Computed values

Calculations on the niobium-tin pair (Nb_Hf–Sn_Hf) in baddeleyite-type hafnium(IV) oxide (charge -2, spin 1/2, about C1 symmetry, nucleus: Nb with 7 O at 1.95 to 2.28 Å, part of the defect and with the most spin) with PBEsol on HSE06 geometries (remark: transition-metal guests' couplings missed their lab check; much of the isotropic part may be the PAW potential's error; the PAW potential put a test molecule's isotropic part far off; the orbital term is left out, and may be large) yield a ⁹³Nb Fermi contact hyperfine coupling a_iso of -149 MHz.